DFT results

crystal  symmetry  system  theory  site-projected net spin of p character (PAW sphere) [electrons]
wurtzite AlN  P63mc  Si on Al's site next to a vacancy of Al, charge -1, spin 1/2, about C1 symmetry, nucleus: N with 3 Al at 1.87 to 1.88 Å, with the most spin  HSE06  0.518